Nb2TaC3 in No. 10, neutral Vac_Nb (site 3 of 3), calculated in a cell of 24 atoms
functional: PBE
density of states N(E) averaged over approximately E_F ± 0.4 eV: 0.311 states/eV per atom

CuO(101) in No. 131, slab thickness = 5.0 Å
functional: r²SCAN
work function Φ: 5.66 eV
expt.: CuO (C2/c): work function = 5.34 eV (photoemission)

Pd3P(010) in No. 62, slab thickness = 3.7 Å
functional: PBEsol
theoretical electronic band gap: 0.00 eV
expt.: bulk Pd3P (Fe3C type, oP16, Pnma): band gap = 0 eV (a metal, no gap)

Hf2ZrC3 in P-3m1, (10-10) surface, 5.7 Å film
functional: PBEsol
average nearest-neighbor distance: 2.132 Å
extent of the slab's atomic coordinates along the surface normal: 4.333 Å
closest atom–atom distance: 2.122 Å

L21 AlRu2Ti, Li_Ru, substituted fraction x = 1/16
functional: rev-vdW-DF2
remark: doubtful
density of states N(E) averaged over approximately E_F ± 0.4 eV: 0.621 states/eV per atom

BiSb3S2Te4(010) in No. 8, slab thickness = 4.2 Å
functional: LDA
surface energy γ: 0.33 J m-2

CsNiCl3-type CdCsBr3(10-10), slab thickness = 13.7 Å
functional: TPSS
ionization potential: 5.92 eV

ordered Hf0.25Zr0.75O2 in No. 38, neutral Vac_Zr (site 1 of 2), calculated in a cell of 24 atoms
functional: WC
total spin magnetic moment of the cell: 4 Bohr magnetons
maximum site-projected spin moment: 0.702 Bohr magnetons

ZrSiC2(11-20) in No. 186, slab thickness = 6.6 Å
functional: PBEsol
electron affinity: 2.86 eV

NiCoGeSi in No. 31, Ga_Co, 12.5% Ga substitution
functional: PBEsol
a-axis lattice constant: 3.226 Å
lattice constant b: 5.340 Å
cell length c: 5.796 Å
mean distance between the dopant and its 10 nearest neighbours: 2.603 Å
per-atom volume change ΔV/V_0: 2.124 %

Sn3STe2 in No. 164
functional: HSE03
remark: doubtful: the step to a band edge, which was taken from another method's bands, may not hold here
theoretical electronic band gap: 0.00 eV

ordered HgSe0.4Te0.6 in No. 160
functional: Stillinger-Weber (force field)
lowest q = 0 optical phonon frequency ν_opt (minus sign if imaginary): 22.41 cm⁻¹

ordered W0.75Mo0.25O3 in No. 99
functional: MACE-MPA-0 (machine-learned potential)
volume: 14.5 Å³/atom

B1 NbC(110), slab thickness = 9.4 Å
functional: PBEsol
surface energy γ: 3.33 J m-2
expt.: NbC (Fm-3m): mean surface energy = 2.35 J/m²

Sn2GeSi11C2 in No. 8
functional: PBEsol
mass per unit volume: 3.563 g cm⁻³
average nearest-neighbor distance: 2.169 Å
a-axis lattice constant: 25.84 Å
lattice constant b: 3.654 Å
cell length c: 6.554 Å
angle between the a and c axes of the conventional cell: 104.4 degrees

Al2In3P3As2(11-20) in No. 160, slab thickness = 8.3 Å
functional: PBE
electron affinity: 3.93 eV

Ga4Al2Se3S3, two-dimensional (2D) nanosheet
functional: HSEsol
remark: doubtful
ionization potential: 6.58 eV

L12 FePd3(111) in No. 221, slab thickness = 11.2 Å
functional: LDA (VWN)
remark: doubtful
net magnetization: 1.03 μB/atom

tetragonal GeO2(100), slab thickness = 11.1 Å
functional: SevenNet-0+D3(BJ) (machine-learned potential)
surface energy γ: 1.17 J m-2

Zr2HfN3(001) in No. 71, slab thickness = 4.8 Å
functional: PBEsol
density of states N(E) averaged over approximately E_F ± 0.2 eV: 0.617 states/eV per atom

Al5NP4(100) in No. 44, slab thickness = 3.7 Å
functional: PBE
surface energy γ: 0.62 J m-2

KFeF3 in I4/mcm
functional: PBEsol
a-axis lattice constant: 5.776 Å
cell length c: 8.168 Å

Mo2WNbTe8 in No. 187
functional: PET-MAD-S 1.6 (machine-learned potential)
remark: doubtful: it includes the strain energy of another functional's geometry
ΔH_mix relative to WMoTe4 (P-6m2) and NbMoTe4 (P-6m2): 1.114 meV atom⁻¹

Pt2SSe2Te in No. 156, two-dimensional (2D) nanosheet, 1L nanosheet
functional: LDA
remark: doubtful
ionization potential: 4.70 eV